First-principles data

compound & system & functional & remark & result \\
\hline
Sb at the coincidence interface of Cu(111) with Ti-terminated TiN(111) & one solute atom per 0.66 nm², matched at 4:3 surface cells, rotated by 30°, TiN strained by -2.4% and -2.4% & RPBE & not checked against measurements; an idealized interface, with no sites tried inside the TiN & solute binding energy at the most stable site relative to a substitutional site in bulk Cu, negative if bound -0.56 eV \\
interfacial Bi at coincident Cu(111)/w-AlN(0001) (Al-terminated) & substituting on the most open Cu site, one solute atom per 0.72 nm², matched at 13:9 surface cells, rotated by 13.9°, AlN strained by -2.2% and -2.2% & DFT (r2SCAN) & not checked against measurements; an idealized interface, with no sites tried inside the AlN & solute binding energy relative to a substitutional site in bulk Cu, negative if bound -0.59 eV \\
Ni at the Σ7 (321)[-111] symmetric tilt grain boundary in fcc Cu & one solute atom per 0.96 nm² & RPBE & the same calculation in r2SCAN missed its lab check & solute binding energy at the most stable site relative to a substitutional site in bulk Cu, negative if bound 0.01 eV \\
Au at the Cu(111)/α-quartz SiO₂(0001) coincidence interface with O-terminated SiO₂ & one solute atom per 0.66 nm², matched at 4:1 surface cells, rotated by 0°, SiO2 strained by 2.8% and 2.8% & RPBE & not checked against measurements; an idealized interface, with no sites tried inside the SiO2 & solute binding energy at the most stable site relative to a substitutional site in bulk Cu, negative if bound -0.15 eV \\
Cr segregant at the Ta-terminated Cu(111)/WC-type TaN(0001) coincidence interface & substituting on the most compressed Cu site, one solute atom per 0.66 nm², matched at 4:3 surface cells, rotated by 30°, TaN strained by -0.6% and -0.6% & DFT (r2SCAN) & not checked against measurements; an idealized interface, with no sites tried inside the TaN & solute binding energy relative to a substitutional site in bulk Cu, negative if bound -0.03 eV \\
Cl at the coincidence interface of Cu(111) with O-terminated α-Al2O3(0001) & substituting for Cu 2.8 Å from the interface plane, one solute atom per 0.72 nm², matched at 13:4 surface cells, rotated by 13.9°, Al2O3 strained by -4.2% and -4.2% & DFT (r2SCAN) & not checked against measurements; an idealized interface, with no sites tried inside the Al2O3; the host has moments that may be an artifact & solute binding energy relative to a substitutional site in bulk Cu, negative if bound -0.50 eV \\
Sc at the coincidence interface of Cu(111) with β-Si3N4(0001) & one solute atom per 0.50 nm², matched at 9:1 surface cells, rotated by 0°, Si3N4 strained by -0.3% and -0.3% & DFT (r2SCAN) & not checked against measurements; an idealized interface, with no sites tried inside the Si3N4 & solute binding energy at the most stable site relative to a substitutional site in bulk Cu, negative if bound -1.54 eV \\
Be at the Cu(111)/Ru(0001) coincidence interface & one solute atom per 0.72 nm², matched at 13:12 surface cells, rotated by 16.1°, Ru strained by -2.7% and -2.7% & DFT (r2SCAN) & not checked against measurements; an idealized interface, with no sites tried inside the Ru & solute binding energy at the most stable site relative to a substitutional site in bulk Cu, negative if bound -0.28 eV \\